Computed values

1. perovskite CaTiO3 with 1 Ge for Ti in 8 formula units, stress-free, space group P-1: HSE06 on r²SCAN+rVV10 geometries (remark: not checked against measurements) calculated band gap 4.05 eV
2. perovskite-type BaZrO₃, (111) film at -2% biaxial strain, space group P-1, pseudocubic axes a ≤ b ≤ c, single domain at 0 K and fixed strain: r²SCAN+rVV10 with PBEsol's Born charges and ε∞ (remark: not checked against measurements; its symmetry isn't settled) directionally averaged static relative permittivity ε_r 40.1, static relative permittivity along the film normal 44.8, total (electronic + ionic) dielectric constant along a 40.7, zero-frequency dielectric constant for E ∥ b 40.1, static permittivity ε_c 39.7
3. a-Al₂O₃ with an OH site density of 7.2 sites/nm², reaction SiMe2(C2H4CF3)(NMe2) → SiMe2(C2H4CF3)* + NMe2* (SiMe2(C2H4CF3)(NMe2) = (dimethylamino)dimethyl(3,3,3-trifluoropropyl)silane), 1.11 nm² cell: ωB97M-V//r²SCAN+rVV10 (remark: not checked against measurements; one patch of a glass that a learned potential made; other bonds change too; the slab has a lower form) reaction energy before product desorption, relative to the separated reactants -0.10 eV
4. the reaction CHNH* → CNH* + H* on Ni/Si-terminated NiSi(010) (axes b < a < c): harmonic transition-state theory on r²SCAN+rVV10//rev-vdW-DF2 (remark: the same calculation in rev-vdW-DF2 missed its lab check on barriers) log10 of the forward rate constant in s⁻¹ at 200 °C 0.4, log10 of the forward rate constant in s⁻¹ at 300 °C 2.6, log10 of the forward rate constant in s⁻¹ at 400 °C 4.2, log10(k_rev/s⁻¹) at 300 °C, per site at unit coverages 6.4
5. a-Si₃N₄ with an areal density of 4.3 per nm² for NH₂ and 4.3 per nm² for NH, reaction N-H* + Ta(NMe2)5 → N-Ta(NMe2)4* + HNMe2 (Ta(NMe2)5 = pentakis(dimethylamido)tantalum), 1.16 nm² cell: ωB97M-V//r²SCAN+rVV10 (remark: r2SCAN+rVV10 missed its lab check on barriers; its edge-sharing tetrahedra may be unusually reactive; one patch of a glass that a learned potential made; the slab has a lower form) activation barrier from the adsorbed state 0.71 eV, E_TS − E(separated reactants) -0.49 eV
6. rhombohedral (R3m) InGaZnO₄ in which 6.25% of the In is replaced by W ([W] = 7.7×10²⁰ cm⁻³), crystal with Ga and Zn in separate layers, periodic array of neutral dopants, at the undoped r2SCAN lattice, site symmetry 3m, no spin-orbit coupling: TASK on r²SCAN geometries (remark: not checked against measurements; dopant states pin the Fermi level, so the carrier count is an estimate) mean energy of the majority-spin W d level in the conduction band (above the valence band edge) 3.04 eV, bottom of the majority-spin W d level in the conduction band (above the valence band edge) 2.87 eV, top of the majority-spin W d level in the conduction band (above the valence band edge) 3.12 eV, filling of the majority-spin W d level in the conduction band 94 %, share on W of the majority-spin W d level in the conduction band 76 %
7. tetragonal SnO₂ (P42/mnm) with 6.25% of the Sn atoms replaced by W (1.7×10²¹ cm⁻³), periodic array of neutral dopants, at the undoped r2SCAN lattice, no spin-orbit coupling: r2SCAN (remark: not checked against measurements; dopant states pin the Fermi level, so the carrier count is an estimate) mean energy of the third-lowest majority-spin W d level in the conduction band (above the valence band edge) 3.63 eV, bottom of the third-lowest majority-spin W d level in the conduction band (above the valence band edge) 3.59 eV, top of the third-lowest majority-spin W d level in the conduction band (above the valence band edge) 3.77 eV, filling of the third-lowest majority-spin W d level in the conduction band 0.0 %, share on W of the third-lowest majority-spin W d level in the conduction band 72 %
8. [Cu(C₇H₄O₃)(H₂O)₄] dissolved in water, octahedral, doublet, ligand bound by 1 carboxyl O and 1 phenolic O; ligand, in any protonation state: salicylate: ωB97M-V/SMD//B3LYP-D4 with no outer waters Cu IAO atomic charge 1.40 e, intrinsic atomic orbital charge on the salicylate ligand -1.63 e, average intrinsic atomic orbital (IAO) charge per coordinated water molecule 0.06 e, IAO partial charge of the most positively charged hydrogen atom 0.435 e, integrated spin density on Cu 0.74
9. HfO₂ on (001) Si with a nitrided SiO₂ IL, O atom (bonded to 2 Si at 1.65 to 1.66 Å with an angle of 142°; 1.7 Å from the defect's centre; 0.1 Å into the amorphous SiO2 from the Si/SiO2 interface at the channel's upper face) at a Si dangling bond (backed by two Si and one O) (charge 0; spin moment 1 μB; 0.4 Å into the Si from the Si/SiO2 interface at the channel's upper face) in a stack: HSE06 ΔSCF (remark: atoms' shifts narrowly missed their lab check; one small model of the interface; the mean of any spin-split line) shift in the oxygen 1s binding energy from its average in the interior of the amorphous SiO₂ on the channel's upper face in the structure without the defect -0.93 eV
10. Ru(0001) (clean) vs. a-HfO₂ (6.7 OH nm⁻²), initial uptake of HfCl4 after the inhibitor 3-hexyne (100 Pa; a full layer wherever it stays), precursor at 10 Pa: transition-state theory on rev-vdW-DF2//r²SCAN+rVV10 (no better than guessing on published processes) (remark: this method missed its lab check on sticking probabilities; first steps on ideal surfaces, not a film's selectivity; one patch of a glass that a learned potential made; the limits are for a further step that takes 1 s or no time; this approach missed its lab check on selectivity; uptake on HfO2 may be too high; uptake on Ru(0001) is rough) lower bound on the uptake rate on Ru(0001) relative to that on HfO₂ at 150 °C, as log10 -23.7, lower bound on the uptake rate on Ru(0001) relative to that on HfO₂ at 250 °C, as log10 -22.5, lower bound on the uptake rate on Ru(0001) relative to that on HfO₂ at 350 °C, as log10 -21.6, upper estimate of log10 of the uptake rate on Ru(0001) relative to HfO₂ at 150 °C -15.6, upper estimate of log10 of the uptake rate on Ru(0001) relative to HfO₂ at 250 °C -13.5, upper estimate of log10 of the uptake rate on Ru(0001) relative to HfO₂ at 350 °C -12.0
11. bare Mo(110) versus hydroxylated monoclinic ZrO2(-111), with 4.5 bridging OH per nm², initial uptake of MoO2Cl2 after the inhibitor bis(dimethylamino)dimethylsilane (100 Pa; a layer with a one-molecule gap in each cell wherever it stays), precursor at 10 Pa: transition-state theory on optB88-vdW//r²SCAN+rVV10 (no better than guessing on published processes) (remark: r2SCAN+rVV10 missed its lab check on sticking probabilities; first steps on ideal surfaces, not a film's selectivity; this approach missed its lab check on selectivity; uptake on Mo(110) is rough) log10 uptake rate on Mo(110) minus log10 uptake rate on ZrO₂ at 250 °C 0.0
12. the reaction CH3CH2CH2CH* → CH3CH2CH2C* + H* on Al/Rh-terminated RhAl(110): harmonic transition-state theory on RPBE//rev-vdW-DF2 log10 of the forward rate constant in s⁻¹ at 200 °C 8.0, log10 of the forward rate constant in s⁻¹ at 300 °C 8.9, log10 of the forward rate constant in s⁻¹ at 400 °C 9.6, log10(k_rev/s⁻¹) at 300 °C, per site at unit coverages 5.3
13. amorphous indium zinc oxide with an atomic In:Zn ratio of 1:5, Zn atom (bonded to 5 O at 1.94 to 2.41 Å), defect-free, quenched sample 2: LAK on r²SCAN geometries (remark: such values missed their lab check; a learned potential made the glass; the sign means little, as η is near 1) C_Q (e²qQ/h) of ⁶⁷Zn 22.9 MHz
14. the aqueous cleavage of the Si-Br bond of Si(SiH3)3-Br (a cluster model of silicon after a halogen's etch) by HF, 1 further explicit water, etchant at 1 mol/L, associative path: ωB97M-V/C-PCM//B3LYP-D4 (remark: this method missed its lab check; rough, as its top isn't a saddle) activation free energy at 25 °C (largest rise from the reactants or any earlier minimum) 88.8 kJ/mol, log10 of the per-bond transition state theory rate in s⁻¹ at 25 °C in 1 M etchant -2.8
15. SiBr(CH₃)₃/Mo(110): optB88-vdW//rev-vdW-DF2 (remark: the same calculation in rev-vdW-DF2 missed its lab check on binding energies) ΔG of adsorption at 200 °C and a pressure of 10 Pa, harmonic adsorbate model 0.32 eV, ΔG of adsorption at 300 °C and a pressure of 10 Pa, harmonic adsorbate model 0.56 eV, ΔG of adsorption at 400 °C and a pressure of 10 Pa, harmonic adsorbate model 0.79 eV
16. single Co adatom on fcc Co(100): RPBE d(ad–Co), shortest, most stable site 2.34 Å, height above the topmost atom of the clean surface at the most stable adsorption site 1.52 Å, Bader charge q in the most favorable site -0.02 e, Hirshfeld spin moment (absolute value) of the adsorbed atom at its global-minimum adsorption site 2.09 Bohr magnetons
17. titanium substituting for aluminum at the 180-degree domain wall on (101̄0) in wurtzite AlN, the zigzag inversion boundary IDB*, charge +1, one defect per 93 Å² of wall, wall moving held flat: HSE06 on r²SCAN+rVV10 geometries (remark: not checked against measurements) energy barrier for moving the defect-free domain wall over the same wall area 3.071 eV
18. 3C-GaP, vacancy on the P sublattice, charge 0, spin 1/2, about Cs symmetry, nucleus: P with 4 Ga at 2.35 to 2.39 Å, 4.54 Å from the atom with the most spin, mean of 2 alike: HSE06 (remark: this charge is never the stable one; the isotropic part lacks core polarization) ³¹P isotropic hyperfine interaction a_iso 61.1 MHz, dipolar ³¹P hyperfine coupling T (A∥ = A_iso + 2T) 9.05 MHz
19. gaseous MoO2Cl2(py)⁺, doublet, rearranged, cation of: dichlorodioxo(pyridine)molybdenum: ωB97X-D3(BJ) zero-point energy E_ZP 2.791 eV
20. CaIr₂B₂ (Fddd), r2SCAN structure, axes a < b < c: r²SCAN+SOC + Boltzmann transport with a constant mean free path (remark: the same calculation in r2SCAN missed its lab check; the mean Hall coefficient's sign depends on the scattering that is assumed; so anisotropic that a polycrystal's value can lie far from the mean) effective carrier density derived from the magnitude of the averaged Hall coefficient at 295 K 0.925 ×10²² cm⁻³, 295 K Hall mobility per nm of MFP 1.61 cm2/V·s
21. CHCHCHC bound to the Si-terminated (210) face of TiSi (unit cell with b < c < a): RPBE//rev-vdW-DF2 (remark: the same calculation in rev-vdW-DF2 missed its lab check) formation energy referenced to gas-phase CH₄ and H₂ 5.46 eV
22. gas-phase reaction RuI2 → RuI + I: PBE0-D3(BJ) (remark: spin-orbit coupling is treated only roughly) d(Ru-I) to the leaving ligand in the reactant 2.556 Å, overall Wiberg-Mayer bond order between the leaving ligand and the rest of the complex 0.89, relaxed force constant of the bond that breaks 172 N/m, Q_Bader(L), L = leaving ligand, reactant geometry -0.37 e, vertical electronic dissociation energy (unrelaxed fragments) 304 kJ/mol
23. hexagonal close-packed Ti, substitutional Ni impurity: PBEsol (remark: this method missed its lab check) formation energy relative to the unstrained crystal at -1.5% hydrostatic volume strain -92 meV, formation energy relative to the unstrained crystal at +1.5% hydrostatic volume strain 89 meV, strain-induced change in formation energy, (001) biaxial strain of -2% -138 meV, strain-induced change in formation energy, (001) biaxial strain of +2% 82 meV, ΔE^f (σ ∥ [100], ε = -1%) -20 meV, ΔE^f (σ ∥ [100], ε = +1%) 14 meV
24. a-SiO₂ terminated by OH at an areal density of 4.1 nm⁻², band of the symmetric C-H stretch of CH3 bonded to N (2 modes per cell) at the reacting site after the step O-H* + O-Hf(NEtMe)3* → (O)2Hf(NEtMe)2* + HNEtMe (earlier: Hf(NEtMe)4 binds at O-H and loses NEtMe as HNEtMe), 1.5 nm² cell: PBEsol (remark: one small patch, and a learned potential made the glass; the product may have lower forms) mean bond length ⟨r⟩ of the stretching bonds 1.110 Å
25. the gas-phase dissociative electron attachment e⁻ + NiOI → NiO⁻ + I: ωB97M-V//ωB97X-D3(BJ) (remark: not checked against measurements; a ground state's spin is unsure) thermochemical reaction threshold ΔE(0 K) 0.89 eV
26. AlP (F-43m), Frank partial of vacancy type, Burgers vector 1/3⟨111⟩, line along ⟨110⟩, fault plane (111), lowest core structure found, dipole array with cores 19 Å apart: r2SCAN (remark: not checked against measurements) dislocation core energy per unit length (core radius r_c = b), average of the Al and P cores 0.966 eV/Å, total energy per unit length of dislocation line, E_core + E_el + E_SF, Al/P core average 1.199 eV/Å, prelogarithmic energy factor 0.360 eV/Å, average excess volume per unit length of the Al-core and P-core dislocations 0.5 Å³/Å
27. rutile SnO2 (P42/mnm), N on O's site, charge +1, spin 1, about Cs symmetry, nucleus: Sn with 6 O at 2.06 to 2.08 Å, 3.6 Å from the atom with the most spin: HSE06 (remark: this charge is never the stable one; the isotropic part lacks core polarization) principal ¹¹⁹Sn hyperfine coupling constant of smallest magnitude 25.9 MHz, A(¹¹⁹Sn) principal value (middle in magnitude) 27.9 MHz, largest-magnitude principal value of the ¹¹⁹Sn hyperfine tensor 28.3 MHz
28. the reaction BHCl* → BH* + Cl* on Ir(111): optB88-vdW//rev-vdW-DF2 (remark: not checked against measurements) reaction energy with each species adsorbed separately -0.54 eV
29. amorphous In-Ga-Zn oxide (In:Ga:Zn = 1:4:1), Ga atom (bonded to 4 O; 2.83 Å from the defect) at an O vacancy (charge 0; the missing O was bonded to 3 Ga; nearest metals Ga at 1.4 Å, Ga at 1.6 Å, Ga at 2.1 Å, Ga at 2.8 Å and Ga at 3.4 Å): r2SCAN (remark: such values missed their lab check; a learned potential made the glass) ⁷¹Ga quadrupole coupling constant (C_Q) -14.2 MHz, asymmetry η_Q of the quadrupole coupling tensor 0.16
30. electron-impact ion-pair formation of Si⁺ and H⁻ from gas-phase SiH: r²SCAN-D4//ωB97X-D3(BJ) (remark: not checked against measurements) thermochemical reaction threshold ΔE(0 K) 10.62 eV
31. an N dangling bond (backed by two Si) near the interface of Si3N4 on the polar faces of Al0.25Ga0.75N, 1.8 Å into the amorphous Si3N4 from interface 2, the N face, (000-1), of Al0.25Ga0.75N against Si3N4, total charge 0, reaction: among the atoms of N• + H2, a step that breaks N-H and N-H and forms N-Si, N-H and Si-H: r2SCAN (remark: one path at one site in one model; a more direct path may be much lower; not checked against measurements) E_TS − E(DB⁰) − E(H₂, gas) 0.11 eV
32. CuAl₂ (I4/mcm), Ir-on-Al substitution: PBEsol + defect scattering theory (remark: not checked against measurements) Δρ_0,avg/c in the dilute limit 12.3 μΩ cm per at.%